DFT-HSE06 predicts that the Li₃Cl₂I(1 0 0) surface (I4/mmm) (7.8 Å thin film) has an ionization potential of 5.86 eV.
PBEsol+D3(BJ) gives the wurtzite cadmium selenide(10-10) surface (P6₃mc) (18.6 Å thin film) an ionization potential of 5.68 eV. When CdSe (wurtzite, P63mc) is measured, the ionisation energy is 6.5 eV.
DFT (LDA) gives the (1 1 0) face of indium(III) phosphide (InP) (12.6 Å thin film) an ionization potential of 5.36 eV. When it is measured, the ionisation energy is 5.68 eV (single crystal, (110) face, photoelectric threshold).
vdW-DF-cx gives the (0001) surface of ilmenite CdSnO3 (R-3) (15.0 Å film) an ionization potential of 6.34 eV.
DFT-PBE gives the Te_{S} defect (site 4 of 4) in a sheet of Mo₃S₄Se₂ (1 in every 12 substituted) (remark: doubtful) an ionization potential of 5.65 eV.
PBE0@PBE gives the beta-germanium(IV) nitride(0001) surface (P6₃/m) (6.2 Å thin film) an ionization potential of 7.42 eV.
DFT-PBE predicts that the AlInScN₃(11-20) surface (P3m1) (6.3 Å thin film) has an ionization potential of 4.50 eV.
HSE06@PBE gives an ultrathin sheet of ZnGeBr₆ (R3) (N = 2 layers) an ionization potential of 7.74 eV.
LAK gives the (1 0 0) face of silver tetrathiophosphate (Ag₃PS₄) (Pmn2₁) (11.3 Å thin film) an ionization potential of 5.91 eV.
DFT (LDA) gives the (1 1 0) face of sodium hydride (NaH) (Fm-3m) (8.5 Å thin film) an ionization potential of 3.95 eV.
DFT (LDA) gives the (10-11) surface of PbSb2O6-type SrSb2O6 (P-31m) (3.5 Å film) an ionization potential of 6.64 eV.
PBE+D3(BJ) gives the GeSiO₄(1 0 0) surface (Pmn2₁) (4.2 Å thin film) an ionization potential of 7.22 eV.
DFT-r2SCAN gives the (1 1 0) face of gallium(III) phosphide (GaP) (11.7 Å thin film) an ionization potential of 5.61 eV. Experiment gives it an ionisation energy of 5.98 eV (single crystal, (110) face, 1x1 surface).
DFT-PBEsol predicts that the CuBiSeO(1 0 0) surface (P4/nmm) (4.0 Å thin film) has an ionization potential of 4.00 eV.
DFT-PBEsol gives the Si₅C(1 0 0) surface (Imm2) (3.5 Å thin film) an ionization potential of 5.21 eV.
DFT-HSE06 gives a sheet of W2SeTe3 (remark: doubtful) an ionization potential of 4.82 eV.